## monoclinic HfO2, Cu_i center, charge 0, spin 1/2, about C1 symmetry, nucleus: O with 4 Hf at 2.12 to 2.30 Å, 2.86 Å from the atom with the most spin
HSE06 results
remark: this charge is never the stable one
isotropic hyperfine parameter a for ¹⁷O: -14.9 MHz
oxygen-17 anisotropic hyperfine constant b, defined by A∥ = a + 2b: -7.70 MHz
CQ(¹⁷O): -0.45 MHz
quadrupole asymmetry parameter: 0.67
local spin population from Voronoi analysis: 0.068 electrons
site-projected net spin of s character (PAW sphere): 0.002 electrons

## the gas-phase dissociative ionization e⁻ + SiF2ClBr → SiF2Cl + Br⁺ + 2 e⁻
CCSD(T)//ωB97X-D3(BJ) results
remark: not checked against measurements
thermochemical threshold at 0 K: 15.82 eV

## the gas-phase ligand exchange IrCp(CO)2 + AlH3 → IrH(CO)2 + AlH2Cp
transition-state theory with Eckart tunneling on PW6B95-D3(BJ)//ωB97X-D3(BJ) results
remark: not checked against measurements; in ωB97M-V at 300 °C it's limited by the products' separation, so only an upper bound; one step's saddle wasn't found in DFT
log10 k_HPL at 100 °C (k in cm³/molecule/s): -21.8
log10 k_HPL at 200 °C (k in cm³/molecule/s): -18.7
log10 k_HPL at 300 °C (k in cm³/molecule/s): -17.1
log10 k_HPL at 400 °C (k in cm³/molecule/s): -16.5

## zinc-blende Ge0.5Si0.5, P_i center, ordered structure, +1 charge state, defect concentration 1×10²⁰ cm⁻³, 300 K, RTA, electron-phonon scattering neglected
PBEsol (partly with r2SCAN force constants) + T-matrix and Boltzmann transport results
remark: the same calculation in r2SCAN missed its lab check on dopants that give free carriers; from a small supercell, whose images affect the defect strongly; the real, disordered material conducts heat much less well; the force constants are rough
frequency at which the cumulative κL reaches 50% of its total: 1.2 THz
phonon mean free path at 50% cumulative thermal conductivity: 1600 nm

## amorphous indium gallium zinc oxide with an atomic ratio of In:Ga:Zn = 2:1:1, H atom (neighbours Ga at 1.71 Å (which has 3 O), In at 1.95 Å (5 O); nearest O at 2.60 and 2.72 Å) at an O vacancy holding one H (charge -1; as H on metal; the missing O was bonded to 1 In and 2 Ga; nearest metals Ga at 1.9 Å, In at 2.0 Å, Ga at 2.7 Å, Zn at 3.1 Å and Zn at 3.3 Å)
HSE06 on r2SCAN geometries results
remark: such values missed their lab check, which had only other elements; a learned potential made the glass; it may ionize in a larger cell; metals trap two of the electrons, and in HSE06 such forms are almost never as stable as charge +1
quadrupolar coupling C_Q(²H): 0.072 MHz
η (EFG): 0.16

## Ge(111) with an overlayer of GeO2, Ge atom (bonded to 4 Ge at 2.39 to 2.43 Å; 2.0 Å into the Ge from the interface) in a stack
HSE06 ΔSCF results
remark: atoms' shifts narrowly missed their lab check; one small model of the interface
Ge 2p chemical shift from the average binding energy in the bulk-like region of the elemental Ge: -0.27 eV

## amorphous Ga-Zn oxide (Ga:Zn = 1:2), Zn atom (bonded to 4 O; 2.35 Å from the defect) at interstitial H (charge -1; as a hydroxyl; nearest metals Ga at 2.3 Å, Zn at 2.4 Å, Ga at 2.7 Å, Ga at 2.8 Å and Zn at 2.9 Å)
LAK on r2SCAN geometries results
remark: such values missed their lab check; a learned potential made the glass; metals trap two of the electrons, and in HSE06 such forms are almost never as stable as charge +1
⁶⁷Zn C_Q: -17.3 MHz

## underdense amorphous InGaZnO4 of density 4.75 g/cm³, O atom (bonded to 2 In and 1 Zn; to 3 In and 1 Zn without the defect; 2.92 Å from the defect) at interstitial H (charge -1; as a hydroxyl; nearest metals In at 2.6 Å, Zn at 2.7 Å, In at 2.7 Å, Ga at 3.0 Å and Ga at 3.1 Å)
r2SCAN results
remark: such values missed their lab check; a learned potential made the glass; metals trap two of the electrons, and in HSE06 such forms are almost never as stable as charge +1; the sign means little, as η is near 1
¹⁷O C_Q: 4.74 MHz
η (EFG): 0.91

## post-reaction complex for the gas-phase ligand metathesis WOCl4 + AlH3 → WH(O)Cl3 + AlH2Cl, total electron spin 0
r2SCAN-D4//ωB97X-D3(BJ) results
remark: not checked against measurements
relative enthalpy at 298 K (vs. separated reactants): -164.1 kJ mol⁻¹

## amorphous indium gallium zinc oxide with an atomic ratio of In:Ga:Zn = 5:1:3, O atom (bonded to 3 In and 1 Zn at 1.94 to 2.22 Å), pristine structure from quench run 3
HSE06 on r2SCAN geometries results
remark: such values missed their lab check; a learned potential made the glass
¹⁷O C_Q: 2.83 MHz

## amorphous Si3N4 with 4.3 NH2 and 4.3 NH per nm², reaction [C5H7O2]* + MoO2Cl2 → Cl* + [C5H7O2]MoO2Cl at a full inhibitor layer of acetylacetone (enol) (bound by Hacac + NH2* → C5H7O2* + NH3; 3.4 per nm²), 1.16 nm² cell
r2SCAN+rVV10 results
remark: one patch of a glass that a learned potential made; the slab has a lower form
Mo–O distance between the reacting atoms in the transition state: 2.38 angstrom
Cl–Si distance between the reacting atoms in the transition state: 2.37 angstrom
Mo–Cl distance between the reacting atoms in the transition state: 2.47 angstrom
O–Si distance between the reacting atoms in the transition state: 2.31 angstrom

## gas-phase reaction Ti(NHEt)(NMe2)3 → Ti(NMe2)3 + NHEt
a collision-limit estimate on CCSD(T)//PBE0-D3(BJ) results
remark: not checked against measurements
log10 of the upper limit to the high-pressure-limit rate constant (s⁻¹) at 200 °C: -21.5
log10 of the upper limit to the high-pressure-limit rate constant (s⁻¹) at 300 °C: -14.3
log10 of the upper limit to the high-pressure-limit rate constant (s⁻¹) at 400 °C: -9.3